formula  space group  system  functional  remark  calculated minimum direct energy gap [eV]  expt.
TiSiO$_4$  No. 113  (001) face, 11.4 Å film  hybrid DFT (HSE06)  -  3.409  -
Ca2CdSb2  Cmc21  -  hybrid DFT (HSE06)  -  1.206  -
Ga$_3$Al$_2$PSb$_4$  No. 160  (11$\bar{2}$0) face, 4.2 Å film  HISS+SOC  -  2.265  -
PtOF$_2$  No. 29  2D sheet, 2 layers  DFT (LDA)  -  0.568  -
MgHg2Zn2Te5  I-4m2  (100) surface, 8.9 Å film  hybrid DFT (HSE06)  -  1.732  -
Sc$_2$Se$_3$  No. 11  (100) face, 13.0 Å film  hybrid DFT (HSE06)  -  2.007  bulk Sc2Se3 (Fddd): band gap 2.13 eV
Al3PAs2  I-4m2  -  hybrid DFT (HSE06)  -  2.538  -
KLi2LuSb2  P-3m1  (11-20) surface, 6.9 Å film  hybrid DFT (HSE06)  -  1.528  -
In$_2$PAs  No. 8  (010) face, 6.3 Å film  HSE12  -  1.659  -
CsRbBi2S4  C2  -  hybrid DFT (HSE06)  -  2.721  -
Cu$_2$HfSSe$_2$  No. 12  (001) face, 13.3 Å film  hybrid DFT (HSE06)  -  1.442  -
La$_3$NPSb  No. 11  (010) face, 12.9 Å film  DFT (r2SCAN)  -  0.630  -
RbLi₂BiCl₆  R3̄  -  hybrid DFT (HSE06)  -  4.807  -
PbSn$_4$Se$_5$  No. 12  (100) face, 12.2 Å film  hybrid DFT (HSE06)  doubtful: the cells may differ in a second way, such as a distortion that only some of them made, so their differences needn't come from the stated change  1.289  -
Pb4SnS2Se3  Cm  -  hybrid DFT (HSE06)  -  0.557  -
Fr$_2$NbSeBr$_5$  No. 107  -  r2SCAN+SOC  -  1.679  -